Computed values

1. W (Im-3m), Y on W's site: r2SCAN (remark: the same calculation in PBEsol missed its lab check) relaxation volume ΔV_rel 6.9 Å^3, slope of the defect formation energy versus biaxial strain in the (110) plane (tensile positive) -163 meV/%, slope of defect formation energy vs. axial tensile strain, uniaxial stress in the [100] direction -64 meV/%
2. diamond cubic Si (Fd-3m), arsenic–vacancy pair (E center), in the lowest-energy configuration along its migration path: HSE06 (remark: a rival form or path lies close; the same calculation in r2SCAN missed its lab check) relaxation volume in charge state 0 -15.2 Å^3